Simulation summary

## orthorhombic Ti3LiAl2 (Cmmm, #65), at the lattice parameters of Ti3ZnAl2
PBEsol results
density of states within about 0.2 eV of the Fermi energy: 1.069 states/eV per atom
ħω_p (directional average): 4.021 eV
direction-averaged ρλ: 10.40 10⁻¹⁶ Ω m²

## TiNi5 (Cmmm)
HSE06 results
density of states within about 0.2 eV of the Fermi energy: 0.459 states/eV per atom

## La2RuAgC (P4/mmm)
LAK results
density of states within about 0.2 eV of the Fermi energy: 0.508 states/eV per atom

## TiPb2O6 (P-31m)
SevenNet-0 (machine-learned potential) results
softest optical mode frequency at q = 0 (negative if unstable): 19.81 cm^-1